Q: What does transition-state theory on RPBE//r2SCAN+rVV10 give for the etch step (*O)2SiF2 + HF(g) → (*O)SiF3 + *OH (HF breaking the Si-O back bond, with a neighbouring group of the surface as the proton's relay; once the site has reacted with 1 HF) on amorphous SiO2 terminated with free OH groups at 1.4 per nm² (fourfold-coordinated Si, initially 1.58/1.58 Å from its F neighbors and 1.59/1.60 Å from its O neighbors, 1.60 Å bond dissociates, 1.45 nm² simulation cell) (remark: r2SCAN+rVV10 missed its lab check on barriers; one patch of a glass that a learned potential made; one site of one small amorphous model; other bonds change too; the surface is metastable, as it has a lower form)?
A: The log10 of the forward rate per vacant site (s⁻¹) from the gas at a reactant partial pressure of 1 Torr and 25 °C is -16.9, the log10 of the forward rate per vacant site (s⁻¹) from the gas at a reactant partial pressure of 1 Torr and 250 °C is -8.3, the log10 of the forward rate per vacant site (s⁻¹) from the gas at a reactant partial pressure of 1 Torr and 600 °C is -3.6 and the log₁₀ of the surface reaction rate constant k (s⁻¹) from the adsorbed state at 25 °C is -9.9.

Q: What does transition-state theory on RPBE//r2SCAN+rVV10 give for the reaction Si3H8(g) → Si2H5* + SiH3* (dissociative adsorption) at the two atoms of the upper terrace's last dimer (bare Si and bare Si) on otherwise H-covered Si(001)-2×1 with rebonded SB steps (4.73 nm² cell) (remark: r2SCAN+rVV10 missed its lab check on barriers)?
A: The log10 of the rate in s⁻¹ per unoccupied site for gas-phase reactant at 1 Torr crossing the barrier at 400 °C is -4.5, the log10 of the rate in s⁻¹ per unoccupied site for gas-phase reactant at 1 Torr crossing the barrier at 600 °C is -3.3, the log10 of the rate in s⁻¹ per unoccupied site for gas-phase reactant at 1 Torr crossing the barrier at 800 °C is -2.5 and the log10 of the rate in s⁻¹ per unoccupied site for gas-phase reactant at 1 Torr crossing the barrier at 1000 °C is -1.9.